DFT results

Mg2PdCuGe2 [Ibam, orthorhombic] by r²SCAN -> states at the Fermi level 0.37 per eV per atom
Zr4SnC2S [P-6m2, hexagonal] by r²SCAN -> mean Bader charge (Zr) 1.71 e, mean Bader charge (Sn) -1.00 e, mean Bader charge (C) -2.21 e, mean Bader charge (S) -1.41 e
Ru2GeP [P2_1/c, monoclinic] by r²SCAN -> field gradient Vzz (Ge) -9.51 ×10²¹ V/m², field gradient's asymmetry (Ge) 0.39, quadrupole coupling size (Ge) 45.1 MHz, highest NQR line (Ge) 7.42 MHz, field gradient Vzz (P) -3.42 ×10²¹ V/m², field gradient's asymmetry (P) 0.63
BaSrCuAl [R3m, rhombohedral] by r2SCAN+rVV10 -> electrons per atom (filled shells, Ba 5p) 6.0, band centre from the Fermi level (filled shells, Ba 5p) -14.15 eV, electrons per atom (filled shells, Cu 3d) 9.8, band centre from the Fermi level (filled shells, Cu 3d) -3.03 eV, electrons per atom (filled shells, Al 3p) 3.1, band centre from the Fermi level (filled shells, Al 3p) -1.53 eV
Ca2TaN3 [Cmc2_1, orthorhombic] by r2SCAN shifted to the HSE06 gap -> refractive index at 589 nm (along a) 2.56, refractive index at 589 nm (along b) 2.56, refractive index at 589 nm (along c) 2.80
ThPdAl [P-62m, hexagonal] by r²SCAN -> bulk modulus 111 GPa
CoMnSe4 [P2/m, monoclinic] by r2SCAN+rVV10 -> states at the Fermi level per eV per atom of its element (Co 3d) 0.60, states at the Fermi level per eV per atom of its element (Mn 3d) 0.14, states at the Fermi level per eV per atom of its element (Se 4p) 0.43
BaIn2P2 [P21/c] by HSE06 -> theoretical least direct gap 1.82 eV, theoretical band gap with spin-orbit coupling 1.67 eV
ZrFeZn [Imma] by r²SCAN -> interband ε2 (0.5 eV) 56, interband ε2 (0.75 eV) 42, interband ε2 (1 eV) 34, interband ε2 (1.25 eV) 31, interband ε2 (1.5 eV) 27, interband ε2 (2 eV) 20
CuNi2Fe3(PO4)6 [R3] by r2SCAN+U -> mean Bader charge (Cu) 1.60 e, mean Bader charge (Ni) 1.48 e, mean Bader charge (Fe) 2.07 e, mean Bader charge (P) 3.90 e, mean Bader charge (O) -1.42 e
(NH4)2C8O4F4 [C2/m, monoclinic] by HSE06 -> theoretical band gap 4.28 eV
BiAlSe3 [Ama2] by r2SCAN + SOC -> valence spin splitting 77 meV, conduction spin splitting 63 meV, conduction spin splitting coefficient α 0.73 eV Å
BaPd3Ga [Cm, monoclinic] by r²SCAN -> states at the Fermi level 0.37 per eV per atom
LiAgF4 [C2/c, monoclinic] by r²SCAN -> mean Bader basin volume (Li) 3.0 Å³, mean Bader basin volume (Ag) 13.7 Å³, mean Bader basin volume (F) 13.8 Å³
Sc2Cr4Si5 [Ibam, orthorhombic] by r²SCAN -> energy of formation -0.47 eV per atom
LaHfGe3 [P63/mmc] by r²SCAN -> permittivity at 633 nm (ε1) 8.9, permittivity at 633 nm (ε2) 23
Rb2YOsO6 [Fm-3m, cubic] by r²SCAN -> absorption of a small sphere in water (400 to 700 nm) 7.5 μm²/μm³, absorption of a small sphere in water (700 to 1350 nm) 6.8 μm²/μm³
Mn2Fe3Ga3 [Pmmm, orthorhombic] by r²SCAN -> bulk modulus 114 GPa
LiSnO(AsO4) [C2/c, monoclinic] by r2SCAN shifted to the HSE06 gap -> refractive index at long wavelengths 1.74, electronic permittivity 3.03, refractive index at 589 nm 1.77, birefringence at long wavelengths 0.049, birefringence at 589 nm 0.050, Abbe number 44
MgIrTlH6 [P312, trigonal] by r²SCAN -> electrons per atom (filled shells, Ir 5d) 8.1, band centre from the valence band top (filled shells, Ir 5d) -1.66 eV, electrons per atom (filled shells, Tl 6s) 1.9, band centre from the valence band top (filled shells, Tl 6s) -3.69 eV, electrons per atom (filled shells, Tl 6p) 0.8, band centre from the valence band top (filled shells, Tl 6p) -2.94 eV
Y6BiAs3P2 [C2/m] by r2SCAN+rVV10 (remark: metallic, and in good metals electrons carry most of the heat) -> bulk over shear modulus 1.48, longitudinal sound speed 5.18 km/s, transverse sound speed 3.09 km/s, mean sound speed 3.42 km/s, Debye temperature 348 K, minimum lattice thermal conductivity 0.74 W/(m K)
Hf4Ni3Cu [Pmm2] by r²SCAN -> interband ε2 (0.5 eV) 70, interband ε2 (0.75 eV) 54, interband ε2 (1 eV) 42, interband ε2 (1.25 eV) 34, interband ε2 (1.5 eV) 26, interband ε2 (2 eV) 18
ScNi9Sb2 [P4/mmm] by r²SCAN -> electrons per atom (filled shells, Sb 5p) 3.5, band centre from the Fermi level (filled shells, Sb 5p) -5.52 eV
KZnAsCl6 [P312, trigonal] by r2SCAN+rVV10 -> distance to the next valence band 0.70 eV